{"formula": "HfZrNb2Si2", "sg": "I4mm", "xc": "PBEsol", "elastic constant C33 [GPa]": 342.9, "elastic constant C44 [GPa]": 86.97, "Poisson's ratio (Hill average)": 0.329}
{"formula": "Ni3AgAl2", "sg": "P4/mmm", "xc": "r²SCAN", "elastic constant C33 [GPa]": 192.8, "elastic constant C44 [GPa]": 109.0, "Poisson's ratio (Hill average)": 0.315, "longitudinal speed of sound in a polycrystal [km/s]": 5.796, "transverse speed of sound in a polycrystal [km/s]": 3.012, "elastic Debye temperature [K]": 433.6}
{"formula": "Sc4NiCu2Ga", "sg": "R-3m", "xc": "PBEsol", "elastic constant C33 [GPa]": 182.7, "elastic constant C44 [GPa]": 42.56, "Poisson's ratio (Hill average)": 0.311, "longitudinal speed of sound in a polycrystal [km/s]": 5.393, "transverse speed of sound in a polycrystal [km/s]": 2.825, "elastic Debye temperature [K]": 368.8}
{"formula": "Al3B3As4Sb2", "sg": "P3m1", "xc": "r²SCAN", "elastic constant C33 [GPa]": 209.5, "elastic constant C44 [GPa]": 48.65, "Poisson's ratio (Hill average)": 0.231, "Vickers hardness (empirical estimate) [GPa]": 8.283}
{"formula": "Zr6InC", "sg": "R-3", "xc": "PBEsol", "elastic constant C33 [GPa]": 185.5, "elastic constant C44 [GPa]": 41.91, "Poisson's ratio (Hill average)": 0.326, "longitudinal speed of sound in a polycrystal [km/s]": 4.853, "transverse speed of sound in a polycrystal [km/s]": 2.463, "elastic Debye temperature [K]": 301.5}
{"formula": "Ta4GeSi", "sg": "P4/mcc", "xc": "PBEsol", "elastic constant C33 [GPa]": 317.9, "elastic constant C44 [GPa]": 129.8, "Poisson's ratio (Hill average)": 0.291, "longitudinal speed of sound in a polycrystal [km/s]": 5.074, "transverse speed of sound in a polycrystal [km/s]": 2.754, "elastic Debye temperature [K]": 361.8}
{"formula": "CoAl3", "sg": "P4_2/mnm", "xc": "PBEsol", "elastic constant C33 [GPa]": 157.0, "elastic constant C44 [GPa]": 97.62, "Poisson's ratio (Hill average)": 0.226, "longitudinal speed of sound in a polycrystal [km/s]": 7.593, "transverse speed of sound in a polycrystal [km/s]": 4.516, "elastic Debye temperature [K]": 604.4}
{"formula": "CaLa2Cu2O6", "sg": "I4/mmm", "xc": "PBEsol", "elastic constant C33 [GPa]": 228.3, "elastic constant C44 [GPa]": 50.69, "Poisson's ratio (Hill average)": 0.295, "longitudinal speed of sound in a polycrystal [km/s]": 6.050, "transverse speed of sound in a polycrystal [km/s]": 3.261, "elastic Debye temperature [K]": 467.0}
{"formula": "Ga2AlN2As", "sg": "P3m1", "xc": "HSE06", "elastic constant C33 [GPa]": 261.3, "elastic constant C44 [GPa]": 58.70, "Poisson's ratio (Hill average)": 0.290}
{"formula": "Ca4Mg", "sg": "I4/m", "xc": "PBEsol", "elastic constant C33 [GPa]": 30.12, "elastic constant C44 [GPa]": 17.62, "Poisson's ratio (Hill average)": 0.336, "longitudinal speed of sound in a polycrystal [km/s]": 4.271, "transverse speed of sound in a polycrystal [km/s]": 2.124, "elastic Debye temperature [K]": 213.4}
{"formula": "Na2ThF6", "sg": "P-31m", "xc": "PBEsol", "elastic constant C33 [GPa]": 59.72, "elastic constant C44 [GPa]": 33.32, "Poisson's ratio (Hill average)": 0.297, "longitudinal speed of sound in a polycrystal [km/s]": 3.736, "transverse speed of sound in a polycrystal [km/s]": 2.006, "elastic Debye temperature [K]": 266.1}
{"formula": "Hf2Pd3Ag", "sg": "P4mm", "xc": "PBEsol", "elastic constant C33 [GPa]": 279.9, "elastic constant C44 [GPa]": 72.56, "Poisson's ratio (Hill average)": 0.327, "longitudinal speed of sound in a polycrystal [km/s]": 4.465, "transverse speed of sound in a polycrystal [km/s]": 2.263, "elastic Debye temperature [K]": 294.6}
{"formula": "Hf2RuAl3", "sg": "P63/mmc", "xc": "PBEsol", "elastic constant C33 [GPa]": 287.5, "elastic constant C44 [GPa]": 110.1, "Poisson's ratio (Hill average)": 0.248, "longitudinal speed of sound in a polycrystal [km/s]": 5.554, "transverse speed of sound in a polycrystal [km/s]": 3.217, "elastic Debye temperature [K]": 417.3}
{"formula": "Ti4C2SSe", "sg": "P-6m2", "xc": "PBEsol", "elastic constant C33 [GPa]": 360.1, "elastic constant C44 [GPa]": 166.6, "Poisson's ratio (Hill average)": 0.202, "longitudinal speed of sound in a polycrystal [km/s]": 8.287, "transverse speed of sound in a polycrystal [km/s]": 5.063, "elastic Debye temperature [K]": 716.2}
{"formula": "Ti2TaGe2", "sg": "P4/mbm", "xc": "HSE06", "elastic constant C33 [GPa]": 217.2, "elastic constant C44 [GPa]": 114.5, "Poisson's ratio (Hill average)": 0.252, "longitudinal speed of sound in a polycrystal [km/s]": 5.867, "transverse speed of sound in a polycrystal [km/s]": 3.378, "elastic Debye temperature [K]": 444.3}
{"formula": "Hf4BiAsP2", "sg": "P-6m2", "xc": "PBEsol", "elastic constant C33 [GPa]": 222.0, "elastic constant C44 [GPa]": 123.7, "Poisson's ratio (Hill average)": 0.259, "longitudinal speed of sound in a polycrystal [km/s]": 4.575, "transverse speed of sound in a polycrystal [km/s]": 2.608, "elastic Debye temperature [K]": 320.7}